Simulation summary

compound, space group, case, functional, remark, result
PoCl2, P4/mmm, started as P4/mmm, HISS, -, electronic DOS in a window of about ±0.2 eV centered on the Fermi energy 0.414 states/eV per atom; average Fermi velocity 8.817 10⁵ m/s
calcium chromium cobalt carbide (CaCrCoC2), I-4m2, -, LDA, -, electronic DOS in a window of about ±0.2 eV centered on the Fermi energy 0.857 states/eV per atom; maximum site-projected spin moment 0.002 μ_B
Bi2Sb2Se3Te3, Pm, -, r2SCAN+rVV10, -, electronic DOS in a window of about ±0.2 eV centered on the Fermi energy 0.146 states/eV per atom
silver germanide (AgGe), P6/mmm, -, r²SCAN, doubtful, electronic DOS in a window of about ±0.2 eV centered on the Fermi energy 0.453 states/eV per atom
Co2Ni2Cu3, Imm2, at 8 GPa, HISS, -, electronic DOS in a window of about ±0.2 eV centered on the Fermi energy 0.281 states/eV per atom; DOS spin polarization near E_F -28.02 %; maximum site-projected spin moment 2.238 μ_B
SrZn5, F-43m, -, HISS, -, electronic DOS in a window of about ±0.2 eV centered on the Fermi energy 0.351 states/eV per atom
IrB (iridium monoboride), Cmcm, +3% biaxial strain parallel to (010), HSEsol, -, "electronic DOS in a window of about ±0.2 eV centered on the Fermi energy 0.067 states/eV per atom; E_strain 37.49 meV/atom; average in-plane normal stress (+ tensile, − compressive) 17.61 GPa"
MoNi2, P6/mmm, -, TPSS, -, electronic DOS in a window of about ±0.2 eV centered on the Fermi energy 0.879 states/eV per atom; average Fermi velocity 3.990 10⁵ m/s
Ir-Cu-Ag compound IrCu4Ag, P3m1, [11-20] axis strained uniaxially by +1%, AM05, "doubtful: the average over energy may be far from the value at the Fermi level itself, and can even change the other way", electronic DOS in a window of about ±0.2 eV centered on the Fermi energy 0.536 states/eV per atom
yttrium manganese palladium phosphide (YMnPdP2), I-4m2, lattice parameters set to YMnNiP2 values, SCAN+rVV10, -, electronic DOS in a window of about ±0.2 eV centered on the Fermi energy 0.413 states/eV per atom
Nb-W-Mo compound NbW3Mo, Fmm2, at 8 GPa, LDA, -, electronic DOS in a window of about ±0.2 eV centered on the Fermi energy 0.451 states/eV per atom
Np, Im-3m, -, r²SCAN, -, electronic DOS in a window of about ±0.2 eV centered on the Fermi energy 3.284 states/eV per atom; average Fermi velocity 2.951 10⁵ m/s
GeSi7, R-3m, +1.6% biaxial strain in the (0001) plane, LDA, -, "electronic DOS in a window of about ±0.2 eV centered on the Fermi energy 0.452 states/eV per atom; E_strain 5.661 meV/atom; average in-plane normal stress (+ tensile, − compressive) 2.534 GPa"
Nb-Co-Bi compound Nb3CoBi, P2_1/m, -, LDA, -, electronic DOS in a window of about ±0.2 eV centered on the Fermi energy 0.792 states/eV per atom
Sc-Hg-In compound ScHgIn2, P4/mmm, -, r²SCAN, -, electronic DOS in a window of about ±0.2 eV centered on the Fermi energy 0.346 states/eV per atom; average Fermi velocity 8.148 10⁵ m/s
Hf-Ir-Cu compound HfIr2Cu, P4/mmm, -, LDA, -, electronic DOS in a window of about ±0.2 eV centered on the Fermi energy 0.758 states/eV per atom; average Fermi velocity 3.337 10⁵ m/s